DFT results

harmonic transition-state theory on RPBE//rev-vdW-DF2 gives the reaction Hf(MeCp)(NH2)* + H* → Hf(NH2)* + MeCpH* on Hf/N-terminated HfN(100) (MeCpH: 1-methylcyclopentadiene) (remark: only an estimate, as no saddle converged) a log10(k_f/s⁻¹) at 200 °C, per site at unit coverages of -21.6, a log10(k_f/s⁻¹) at 300 °C, per site at unit coverages of -15.5, a log10(k_f/s⁻¹) at 400 °C, per site at unit coverages of -11.2 and a lg(k_rev/s⁻¹) at 300 °C, site-normalised, unit coverages of 6.3. HSE06 on r2SCAN geometries gives an O atom (bonded to 3 In and 1 Zn; 2.99 Å from the defect) at an O vacancy with one H 2.7 Å away (charge -1; as H on metal; the missing O was bonded to 3 In; the metals nearest to the vacant site are Ga at 1.6 Å, In at 2.1 Å, In at 2.1 Å, In at 2.2 Å and In at 3.9 Å) in amorphous In-Ga-Zn oxide (In:Ga:Zn = 10:1:1) (remark: such values missed their lab check; a learned potential made the glass; it may ionize in a larger cell; metals trap two of the electrons, and in HSE06 such forms are almost never as stable as charge +1) a ¹⁷O NMR quadrupolar coupling parameter C_Q of -1.93 MHz.